First-principles data

Formula & Symmetry & Method & Result \\
\hline
In4IrPtY2 & Amm2 & r²SCAN & Fermi-level DOS including spin-orbit effects 0.49 per eV per atom \\
Au6Li5Sn & Immm & r²SCAN & Fermi-level DOS including spin-orbit effects 0.21 per eV per atom \\
Ag2AuMg & P4/mmm & r²SCAN & Fermi-level DOS including spin-orbit effects 0.28 per eV per atom \\
LaNiSb & P-6m2 & r²SCAN & Fermi-level DOS including spin-orbit effects 0.54 per eV per atom \\
Pd7Pt4Ta & P-1 & r²SCAN & Fermi-level DOS including spin-orbit effects 0.85 per eV per atom \\
CaPt3B & P-6m2 & r²SCAN & Fermi-level DOS including spin-orbit effects 0.15 per eV per atom; cohesive energy with SOC 5.51 eV/atom \\
CdO6PuRb2 & Fm-3m & r²SCAN & Fermi-level DOS including spin-orbit effects 0.35 per eV per atom \\
Ba2AgAu6Si & R-3m & r²SCAN & Fermi-level DOS including spin-orbit effects 0.42 per eV per atom \\
FeRuSb6 & C2/m & r²SCAN+rVV10 & Fermi-level DOS including spin-orbit effects 0.19 per eV per atom \\
ordered Hf0.25Zr0.75Fe & P4/mmm & r²SCAN & Fermi-level DOS including spin-orbit effects 0.41 per eV per atom; cohesive energy with SOC 5.21 eV/atom \\
Dy3Ge13Ir4 & Pm-3n & r²SCAN & Fermi-level DOS including spin-orbit effects 0.33 per eV per atom \\
AuZn4Ga & Imma & r²SCAN & Fermi-level DOS including spin-orbit effects 0.24 per eV per atom \\
FeO6RhSb & P-31c & r²SCAN+U & Fermi-level DOS including spin-orbit effects 0.25 per eV per atom \\
BaAg2Sn2 & I4/mmm & r²SCAN & Fermi-level DOS including spin-orbit effects 0.49 per eV per atom \\
Nb5Ta4Zr & P4/mmm & r²SCAN & Fermi-level DOS including spin-orbit effects 1.40 per eV per atom; cohesive energy with SOC 6.71 eV/atom \\
AgAu4Zn & C2/m & r²SCAN & Fermi-level DOS including spin-orbit effects 0.27 per eV per atom \\